Calculated properties

PET-OMAD-S+D3(BJ) (machine-learned potential) gives InBNP (P-6m2) a VRH shear modulus G of 34.02 GPa, a polycrystalline Young's modulus (Hill) of 90.02 GPa, a C11 of 341.9 GPa, a C12 of 196.1 GPa, a C13 of 17.13 GPa and a C33 of 39.69 GPa.

MACE-MPA-0 (machine-learned potential) predicts that MgZnAl4S8 (F-43m) has a VRH shear modulus G of 40.43 GPa, a polycrystalline Young's modulus (Hill) of 105.6 GPa, a C11 of 122.4 GPa, a C12 of 74.57 GPa, a C44 of 57.44 GPa and a ν_VRH of 0.306.